We ran rev-vdW-DF2 on BP atop S-W-Se (bottom to top) WSSe, AbA Ba stacking (atomic planes listed from the bottom, A/B/C for anions, layers strained to share one in-plane unit cell) (remark: not checked against measurements; sensitive to the choice of valence shells) and found that its interlayer spacing between the facing atomic planes is 3.544 Å.

When bilayer GaSe-structure Ga2SeTe in AbbA BaaB stacking with Te faces meeting at the interface (Se-Ga-Ga-Te below, Te-Ga-Ga-Se above) (stacking sequence read from the bottom up, capital letters denote anions) is calculated with optB86b-vdW (remark: not checked against measurements; sensitive to the choice of valence shells), the interlayer spacing between the facing atomic planes is 3.466 Å.